Calculated properties

According to DFT-PBEsol, Pb3TiZr2O9 (Cmmm) (at 6 GPa) (remark: doubtful) has a hole mass (harmonic mean over directions) of 0.455 m_e. At the DFT-PBEsol level, GeSi2O6 (C2, monoclinic) (biaxial ε∥ = -1.5%, (001) plane) (remark: doubtful) shows a hole mass (harmonic mean over directions) of 3.668 m_e. At the DFT (LDA) level, ordered Mg0.6Cd0.4O (Immm, orthorhombic) (biaxial ε∥ = +2%, (001) plane) shows a hole mass (harmonic mean over directions) of 1.584 m_e, an energy relative to the unstrained cell of 7.360 meV/atom and a mean in-plane stress, positive in tension of 5.480 GPa. At the DFT-PBEsol level, Ge4SnSiN8 (R3m, rhombohedral) (biaxial ε∥ = -0.5%, (0001) plane) shows a hole mass (harmonic mean over directions) of 0.721 m_e, an energy relative to the unstrained cell of 1.006 meV/atom and a mean in-plane stress, positive in tension of -2.899 GPa. At the DFT-PBEsol level, Cd3ZnSeTe3 (R3m, rhombohedral) (under 0.5 GPa) shows a hole mass (harmonic mean over directions) of 0.144 m_e. According to DFT-PBE, SrGe6N8 (Imm2) has a hole mass (harmonic mean over directions) of 1.317 m_e. According to PBEsol+D3(BJ), an isolated sheet of aluminum monoselenide has a hole mass (harmonic mean over directions) of 0.820 m_e. According to DFT-PBE, Be10ZnCdO12 (P1) (+1% biaxial strain in the (010) plane) (remark: doubtful) has a hole mass (harmonic mean over directions) of 1.691 m_e. According to rVV10, ordered MoS1.5Te0.5 (P3m1, trigonal) (uniaxial strain ε = -1% along [11-20]) (remark: doubtful: the gap is so narrow that the bands may be inverted) has a hole mass (harmonic mean over directions) of 1.055 m_e. According to DFT-PBEsol, KFeSe2 (C2/c, monoclinic) (biaxial ε∥ = +0.75%, (001) plane) (remark: doubtful: the gap is so narrow that the bands may be inverted) has a hole mass (harmonic mean over directions) of 0.968 m_e. According to DFT-PBEsol, ordered In0.5Sc0.5N (P3m1, trigonal) (remark: doubtful) has a hole mass (harmonic mean over directions) of 0.578 m_e. At the WC level, cubic K2Sn2O3 (biaxial ε∥ = +1.6%, (111) plane) shows a hole mass (harmonic mean over directions) of 0.199 m_e, an energy relative to the unstrained cell of 1.913 meV/atom and a mean in-plane stress, positive in tension of 0.920 GPa. According to optB88-vdW, HgZnSn2O6 (R3) (remark: doubtful) has a hole mass (harmonic mean over directions) of 2.692 m_e. At the DFT-PBE level, ordered Zr0.5Ti0.5O2 (Pc, monoclinic) (remark: doubtful) shows a hole mass (harmonic mean over directions) of 3.050 m_e. At the DFT-PBEsol level, Hf2ZrTiO8 (Cmmm) shows a hole mass (harmonic mean over directions) of 2.089 m_e. According to DFT-r2SCAN, Mg3S2Se (R3, rhombohedral) has a hole mass (harmonic mean over directions) of 0.755 m_e.